Computed values

Q: What does r2SCAN+DMFT at 600 K with no U on the anions, paramagnetic, from the conductivity under 0.5 eV give for RuIrO<sub>4</sub> [Cmmm]?
A: The effective plasma frequency ω<sub>p</sub> from the DMFT optical spectral weight below 0.5 eV is 3.83 eV.

Task: estimate the HSE06 hybrid DFT result for Ca<sub>4</sub>Sb<sub>2</sub>Te [I-42d].
Answer: atomic volume 31 Å3/atom

Task: estimate the r2SCAN meta-GGA result for the (10-11) surface of Cr2AlC MAX phase [P63/mmc].
Answer: specific surface energy 2.1 J m-2

Task: estimate the HSE06 hybrid DFT result for Hg<sub>2</sub>Cd<sub>2</sub>ZnSe<sub>5</sub> [C2].
Answer: calculated smallest valence-to-conduction band separation at the same k-point 0.93 eV and calculated band gap with SOC 0.82 eV

In the lab, CdS (P63mc) shows a thermal conductivity of 15.9 W/(m K) (287 K).
Q: What does Boltzmann equation in r2SCAN+rVV10 give for wurtzite CdS [P63mc]?
A: The off-diagonal share of the lattice thermal conductivity at 300 K from r2SCAN Boltzmann transport is 0.43 %, the lattice thermal conductivity anisotropy ratio κ<sub>max</sub>/κ<sub>min</sub> at 300 K (BTE, r2SCAN) is 1.08, the lowest directional κ<sub>L</sub> at 300 K (r2SCAN, phonon BTE) is 10.03 W m⁻¹ K⁻¹, the average frequency-normalised phonon linewidth at 300 K (Boltzmann transport, r2SCAN) is 0.89 % and the mean κ<sub>lat</sub> at T = 300 K obtained by solving the phonon Boltzmann equation with r2SCAN force constants is 10.29 W m⁻¹ K⁻¹.

Q: What does r2SCAN meta-GGA give for LaRhGa<sub>4</sub>Ge<sub>2</sub> [R-3m]?
A: The atomic volume is 20 Å3/atom.

Task: estimate the r2SCAN meta-GGA result for Co<sub>5</sub>Ga [C2/m].
Answer: incompressibility 189 GPa

Task: estimate the an independent-particle absorption spectrum (r2SCAN, shifted to HSE06's gap) result for Ag<sub>2</sub>CdSiTe<sub>3</sub>S [Cm].
Answer: calculated optical absorption edge minus bandgap 0.29 eV, birefringence (λ = 589 nm) 0.260 and 589 nm refractive index 3.20

Task: estimate the r2SCAN+rVV10 result for the (001) face of MnSn<sub>4</sub> [I4/mmm].
Answer: WF 4.5 eV

Task: estimate the r2SCAN meta-GGA result for CaSb [Fm-3m].
Answer: net magnetization 0.0 μB/atom

Task: estimate the r2SCAN meta-GGA result for the (311) face of C15 ZrFe<sub>2</sub>.
Answer: specific surface energy 2.4 J m-2

Task: estimate the r2SCAN meta-GGA result for Sr<sub>3</sub>SbBO<sub>3</sub> [P6<sub>3</sub>/mmc].
Answer: electronic dielectric permittivity ε<sub>el</sub> (r2SCAN meta-GGA) 4.73

Q: What does Boltzmann equation in the hybrid HSE06, with O's mass set to 64 give for Mn<sub>2</sub>CrSbO<sub>6</sub> [R3] (temperature: 300, mass of: O, mass: 64.0) (remark: without scattering by spins)?
A: The κ<sub>ph</sub>,b (300 K, HSE06 BTE, modified mass for one atomic species) is 7.18 W m⁻¹ K⁻¹ and the lattice thermal conductivity along the c axis at 300 K (BTE, HSE06) with the atomic mass of one element altered is 4.16 W m⁻¹ K⁻¹.

Task: estimate the r2SCAN meta-GGA result for PtGaO<sub>4</sub> [I4<sub>1</sub>md].
Answer: net magnetization 0.2 μB/atom

Q: What does r2SCAN meta-GGA give for Ca<sub>4</sub>LaTe<sub>5</sub> [I4/mmm]?
A: The shear modulus is 27 GPa and the modulus of elasticity is 67 GPa.

Q: What does r2SCAN meta-GGA give for Sc<sub>5</sub>Si<sub>3</sub> [P6<sub>3</sub>/mcm]?
A: The phonon-limited resistivity at 300 K along the most conductive direction (r2SCAN, with any spin-orbit correction) is 87.27 uOhm cm.

Q: What does r2SCAN meta-GGA give for the (101) face of Cu<sub>2</sub>InAlSe<sub>4</sub> [I-4]?
A: The specific surface energy is 0.4 J m-2.

Q: What does r2SCAN+rVV10 give for NiAs-type IrSn?
A: The enthalpy of formation is -0.3 eV/atom.

Q: What does HSE06+D3 give for KSbS<sub>2</sub> [C2/c]?
A: The atomic volume is 27 Å3/atom.

Q: What does HSEsol give for Ca<sub>5</sub>Se<sub>4</sub>S [I-4m2]?
A: The electronic part of the relative permittivity (ε<sub>el</sub>) is 4.34, the wavenumber of the lowest optical phonon at the Γ point is 39 cm-1 and the maximum zone-center phonon frequency with LO-TO splitting is 333 cm-1.

Q: What does r2SCAN meta-GGA give for HgSiN<sub>2</sub> [Pna2<sub>1</sub>]?
A: The lattice thermal conductivity along the a axis at 300 K from the Boltzmann transport equation with r2SCAN is 4.65 W m⁻¹ K⁻¹, the b-axis κ<sub>l</sub> at T = 300 K obtained by solving the BTE with the r²SCAN functional is 5.56 W m⁻¹ K⁻¹, the lattice thermal conductivity κ<sub>L</sub> in the c direction at 300 K from the phonon BTE with the r2SCAN functional is 5.27 W m⁻¹ K⁻¹, the cutoff MFP giving half of the total lattice thermal conductivity at 300 K by the BTE with the r2SCAN meta-GGA is 24.6 nm, the average LTC at 300 K excluding isotope scattering, from r2SCAN Boltzmann transport calculations is 5.23 W m⁻¹ K⁻¹ and the 4-phonon to total scattering rate ratio for heat-carrying modes (phonon BTE, r2SCAN, 300 K) is 19.5 %.

Q: What does r2SCAN+rVV10 give for K3BaNb4O12 [Im-3m]?
A: The mass density is 5.25 g/cm^3, the energy above the lowest-energy combination of other phases is 0 meV per atom, the cohesive energy is 6.26 eV/atom and the Fermi-level density of states is 0.15 per eV per atom.

Q: What does r2SCAN+rVV10 give for Hf5Ge3 [P63/mcm]?
A: The shear modulus is 85 GPa and the modulus of elasticity is 214 GPa.

Task: estimate the r2SCAN meta-GGA result for Cu<sub>5</sub>Ag<sub>2</sub> [I4/mmm].
Answer: enthalpy of formation 0.1 eV/atom

Task: estimate the DFT (PBEsol) result for TiGaSi [Cmcm].
Answer: enthalpy of formation -0.6 eV/atom

Q: What does r2SCAN meta-GGA give for the (210) face of PaPt<sub>2</sub>Al [Fm-3m] (remark: perhaps lowered by a distortion)?
A: The specific surface energy is 1.1 J m-2.

Q: What does an optimally tuned hybrid (PBE-based) give for Cd<sub>2</sub>SnSiP<sub>4</sub> [I-4]?
A: The tuned fraction of short-range exact exchange is 22.0 % and the spread of the WF selected for tuning is 3.13 Å².

Task: estimate the r2SCAN meta-GGA result for the (010) face of Y<sub>3</sub>CTe [Cmcm].
Answer: WF 3.6 eV

When SmVO3 (Pnma) is measured, the density is 7.03 g/cm³ (perovskite, from unit-cell volume).
Task: estimate the r2SCAN+U result for SmVO3 [Pnma].
Answer: mass density 7.12 g/cm^3 and energy above the lowest-energy combination of other phases -90 meV per atom

Q: What does r2SCAN meta-GGA give for the (110) face of Ag<sub>2</sub>GeS<sub>3</sub> [Cc]?
A: The specific surface energy is 0.3 J m-2.

Q: What does r2SCAN meta-GGA give for Sr2Ca2P2O [I4/mmm]?
A: The shear modulus is 46 GPa and the modulus of elasticity is 110 GPa.

Task: estimate the r2SCAN meta-GGA result for the (100) face of Mn<sub>5</sub>Co<sub>6</sub>As [Cmmm].
Answer: specific surface energy 2.2 J m-2